DFT results

ZnY4Se3 in I4/mmm, P_Se (site 1 of 2), substitution level 1/12 / hybrid DFT (HSE06) / energy of substitution 0.54 eV